Formula; Space group; Case; Functional; Isotropic ¹⁷O hyperfine coupling a [MHz]; Axial ¹⁷O hyperfine coupling b (A∥ = a + 2b) [MHz]; Quadrupole coupling eQVzz/h of ¹⁷O [MHz]; Net spin on the atom (in its Voronoi cell) [electrons]
alpha-aluminium oxide; #167; Hf_Al-Hf_Al complex, charge +1, spin 1/2, about D3 symmetry, nucleus: O with 2 Al at 1.87 Å and 2 Hf at 2.15 Å, 2.15 Å from the atom with the most spin, mean of 3 alike; DD-PBE0 on HSE06 geometries; -10.7; -5.37; -2.84; 0.055